First-principles data

hexagonal Ti$_{2}$Cr$_{2}$AlC$_{3}$ (space group P6$_{3}$/mmc) was studied in SevenNet-l3i5 (machine-learned potential), where its bulk modulus equals 189 GPa.
Within MACE-MPA-0 (machine-learned potential), hexagonal BaAl$_{4}$O$_{7}$ (space group P6$_{3}$/m) is found to have a bulk modulus of 148 GPa.
Within MACE-MPA-0 (machine-learned potential), tetragonal MnNiN$_{2}$ (space group I$\bar{4}$2d) is found to have a bulk modulus of 132 GPa.
Within DFT-PBEsol, rhombohedral LaRuCo$_{2}$ (space group R3m) is found to have a bulk modulus of 112 GPa.